Simulation summary

At the r2SCAN+rVV10 level, face-centered cubic Au (111) grown on tetragonal Bi₂O₂Te (101), lattice match 3 (remark: this method failed a lab check: work of separation) shows a separation work of 0.947 J/m^2.

At the r2SCAN+rVV10 level, R-3m Bi2Se3(0001) on P21/m V2O5(001) shows a separation work of 0.226 J/m^2, a smallest cross-interface atomic separation of 2.97 Å and an interface dipole Δ of -1.52 eV.

According to r2SCAN+rVV10, orthorhombic CaTiO₃ (010) grown on cubic BaO (100) has a separation work of 2.76 J/m^2, a smallest cross-interface atomic separation of 1.99 Å and an interface dipole Δ of 2.95 eV.

According to r2SCAN+rVV10, body-centered cubic Li (100) grown on hexagonal LaZn₅ (10-10), lattice match 3 has a separation work of 1.71 J/m^2, a smallest cross-interface atomic separation of 2.53 Å and a contact potential difference (CPD) of -1.09 eV.

According to r2SCAN+rVV10, cubic BaO (100) grown on cubic KBr (110) has a separation work of 0.309 J/m^2, a smallest cross-interface atomic separation of 2.84 Å and an interface dipole Δ of -0.562 eV.

According to r2SCAN+rVV10, rhombohedral PtTe (0001) grown on cubic RhSi (100) has a separation work of 1.15 J/m^2, a smallest cross-interface atomic separation of 2.58 Å and a contact potential difference (CPD) of 0.109 eV.

According to r2SCAN+rVV10, Fd-3m YIr2(111) on Fm-3m Cu(111), fit 2 has a separation work of 3.14 J/m^2, a smallest cross-interface atomic separation of 2.42 Å and a contact potential difference (CPD) of -1.39 eV.

At the r2SCAN+rVV10 level, orthorhombic ZrPtGe (001) grown on body-centered cubic V (110) shows a separation work of 4.47 J/m^2, a smallest cross-interface atomic separation of 2.40 Å and a contact potential difference (CPD) of -0.441 eV.